Pd$_4$AgAuSn$_2$ [P4/mmm, #123], 1:1 superlattice | DFT-LDA | density of states within about 0.4 eV of the Fermi energy: 0.409 states/eV per atom
Nb$_2$SeS [Pmm2, #25], 3:3 superlattice | TPSS | density of states within about 0.4 eV of the Fermi energy: 0.653 states/eV per atom
La$_2$Pd$_4$Sb$_2$AsP [P2$_1$/m, #11], 2:2 superlattice | DFT (PBEsol) | density of states within about 0.4 eV of the Fermi energy: 0.378 states/eV per atom
CoSn$_2$ [I4/mcm, #140] | HISS | density of states within about 0.4 eV of the Fermi energy: 0.275 states/eV per atom